Calculated properties

[HSEsol] ordered CuAl₀.₅Ga₀.₅O₂ (space group No. 164): theoretical smallest direct gap = 3.976 eV
[DFT (LDA)] NiSi2 (space group Fm-3m): elastic constant C44 = 78.44 GPa
[PET-OMAD-S (machine-learned potential)] W₂MoO₉ (space group No. 65), +2.4% uniaxial strain along [010], other dimensions held: energy relative to the unstrained cell = 9.293 meV/atom, uniaxial stress, positive in tension = 8.187 GPa
[PET-OMAD-S (machine-learned potential)] Pb₂ZrNbO₆ (space group No. 123), +2.4% uniaxial strain along [100], other dimensions held: energy relative to the unstrained cell = 5.873 meV/atom, uniaxial stress, positive in tension = 5.584 GPa